DFT results

* diffusion of the pair of substitutional Si and a vacancy on Ni sites along the Σ5 (310)[001] symmetric tilt grain boundary in CsCl-type NiAl: RPBE (remark: not checked against measurements; a path might leave an antisite behind; the defect's lowest form includes an antisite, and might come apart; a lower path may exist) excess migration barrier over bulk for the easiest direction -1.31 eV, migration barrier in the easiest direction minus the bulk's, plus the segregation energy -2.74 eV
* diffusion of the pair of substitutional Cu and a vacancy on Ta sites along the (0001) twin boundary in WC-type TaN: RPBE (remark: not checked against measurements; not relaxed in its magnetic state) excess migration barrier over bulk for the easiest direction -0.05 eV, migration barrier in the easiest direction minus the bulk's, plus the segregation energy -1.40 eV